Calculated properties

DFT (LDA) predicts that Rb$_2$TeO$_2$F$_4$ (I4/m) (under uniaxial strain of -0.8% in the [001] direction) has a V/N of 16 Å^3/atom. BEEF-vdW predicts that CsK2P (Fm-3m) has a Hill-averaged Poisson ratio of 0.316, a longitudinal sound velocity v$_l$ (polycrystalline) of 2.782 km s⁻¹, a shear sound speed (polycrystalline) of 1.442 km s⁻¹ and a Debye temperature from elastic constants of 145.2 K.